Computed values

When BaLa2SnO6 (barium lanthanum tin oxide) (R3, rhombohedral) (+3% uniaxial deformation along [0001]) is calculated with r²SCAN, the static dielectric constant is 19.1.
When Sr3CaCl4Br4 (Cm, monoclinic) is calculated with GGA-PBEsol, the bulk modulus is 23 GPa.
When intermetallic MgHfPtZn (F-43m, cubic) is calculated with r²SCAN, the lattice constant a is 6.463 Å, the density is 11.40 g/cm³ and the mean distance to the nearest neighbour is 2.799 Å.
We ran HISS on Cu2GaAlSeS3 (P1) and found that its volume is 19.4 Å³ per atom.